Simulation summary

* diffusion of the O self-interstitial along the (001) twin boundary in monoclinic HfO2, charge -2: DD-PBE0 (remark: the same calculation in r2SCAN missed its lab check; no finite-size charge correction) migration barrier along [100] 1.09 eV, migration barrier along [010] 1.09 eV, lowest activation energy for migration along the boundary minus that in the bulk 0.85 eV
* AlN(10-10) terminated by one OH per top Al and one H per top N, loaded with 8.6 HCl/nm², removal of one surface atom as NH3(g), 0.93 nm^2 surface supercell: HSE06//r²SCAN+rVV10 (remark: not checked against measurements; a rebuilt layer, which a real surface needn't reach; an upper bound; the starting surface has a lower form) lowest removal energy found among the sites, with any ligands supplied by the surface 1.70 eV
* cyclo[CH(SiH3)CHCHCHCH] adsorbed on Si-terminated ZrSi2(021) (axes c < a < b): detailed balance with unit sticking on optB88-vdW//rev-vdW-DF2 (remark: the same calculation in rev-vdW-DF2 missed its lab check on binding energies) desorption rate constant at 200 °C, log10(k/s⁻¹) 4.3, desorption rate constant at 300 °C, log10(k/s⁻¹) 6.7, desorption rate constant at 400 °C, log10(k/s⁻¹) 8.3
* product complex of the gas-phase silylation NbH3Cp2 + SiH4 → NbH3(SiH3)Cp + CpH, in the singlet electronic state: ωB97X-D3(BJ) distance between the Nb and C atoms whose bond is broken in the reaction 2.29 Å, niobium-carbon bond order from Mayer analysis for the bond that the reaction breaks 2.45, distance between the H and Si atoms whose bond is broken in the reaction 2.98 Å, hydrogen-silicon bond order from Mayer analysis for the bond that the reaction breaks 0.00, r_Nb–Si (bond formed during the reaction) 2.69 Å, Mayer bond order of the new Nb–Si bond made by the reaction 0.46
* Si-site vacancy in the interface region of SiO2 on a 4H-SiC(1-100) substrate, 4H-SiC, 1.0 Å in from interface 1, bonding 3 C + 1 O: HSE06 hybrid DFT (remark: one site in one model; one charge is only metastable; the defect moves or rebonds away from this site; includes a wider rearrangement of the stack; its rebonding leaves an atom further out short of a bond; this method missed its lab check; includes rebonding) mass-weighted distortion ΔQ (-1/-4) 25.8 amu^½ Å
* Al(CH3)2Cl(ads) on Al3Ta(110) with Al termination and a precoverage of 17.2 Al/nm², cell cross-section 1.4 nm^2: rev-vdW-DF2 (remark: this method missed its lab check on clean surfaces) ΔE_ads (negative for stable adsorption) -0.92 eV, change in adsorption energy relative to the clean surface (positive = weaker binding) 0.59 eV
* gaseous SiBr, name: bromosilylidyne radical: binary-encounter-Bethe (BEB) theory on G0W0 levels//ωB97X-D3(BJ) (remark: not checked against measurements) Maxwellian EII rate coefficient at kT_e = 2 eV 6.9e-16 m³/s, Maxwellian EII rate coefficient at kT_e = 3 eV 4e-15 m³/s, Maxwellian EII rate coefficient at kT_e = 5 eV 1.9e-14 m³/s, Maxwellian EII rate coefficient at kT_e = 10 eV 7.9e-14 m³/s
* borosilicate glass (BSG) with 4 B atoms per 15 Si atoms (Si30B8O72 cell), reaction Si-O + NH3 → Si-NH2 + H-O of one molecule with one Si-O bond, at one 1.63 Å bond picked for a low transition state and for a low product, with the attacked Si bonded to 4 O, and the leaving O to 1 B and 1 Si at an angle of 137° to the bond: r²SCAN+rVV10 (remark: the glass is a bond-switching model) zero-point energy correction to the pre-reaction complex energy (relative to the free gas and the empty glass) 0.14 eV, transition-state ΔZPE with respect to the free molecule and the bare glass 0.09 eV, reaction-energy zero-point correction ΔZPE (free gas and pristine glass as reference) 0.11 eV
* IrCl3* dissociation to IrCl2* + Cl* on B/Ir(111) with 21.3 B atoms/nm², cell cross-section 1.03 nm^2: RPBE//rev-vdW-DF2 (remark: the barrier may be too high, as the path starts above the reactants' lowest state; the saddle has no imaginary mode on a rigid slab; the surface itself rearranges; the search may have missed a lower arrangement of the layer; the clean surface's value is doubtful) ΔΔE_TS (covered − clean, each vs. gas phase) -0.90 eV
* amorphous Ga-Zn oxide (Ga:Zn = 2:1), Ga atom (neighbours O at 1.84, 1.89, 1.91 and 1.94 Å; nearest metal Zn at 2.98 Å; 4.87 Å from the defect) at an O vacancy (charge +1; the missing O was bonded to 2 Ga and 1 Zn; nearest metals Ga at 1.9 Å, Zn at 2.5 Å, Zn at 2.9 Å, Ga at 3.2 Å and Ga at 3.5 Å): r2SCAN meta-GGA (remark: not checked against measurements; a learned potential made the glass; this method's Ga and In couplings were 30 to 70% too small in two measured radicals; the isotropic part lacks core polarization; this form is never the stable one in HSE06) ⁶⁹Ga isotropic hyperfine coupling constant 64.6 MHz, smallest-magnitude principal value of the ⁶⁹Ga hyperfine tensor 62.2 MHz, intermediate-magnitude principal value of the ⁶⁹Ga hyperfine tensor 62.6 MHz, ⁶⁹Ga hyperfine principal value (largest in magnitude) 68.9 MHz
* ZrO2 in the tetragonal P42/nmc structure with Sc replacing 6.25% of the cations and H replacing 3.12% of the anions, no applied stress, one SQS realization with cell contents Zr30Sc2O62H2: r²SCAN+rVV10 (remark: not checked against measurements) ε∞ (mean) 5.11
* S on Si's site with added H near the interface of SiO2 on Si0.75Ge0.25(001) strained to Si, 3.9 Å into the Si0.75Ge0.25 from interface 1: r2SCAN meta-GGA (remark: one site in one model; the same calculation in HSE06 missed its lab check) trap energy ET − EV for the +1/0 transition, with respect to the Si0.75Ge0.25 valence band 0.45 eV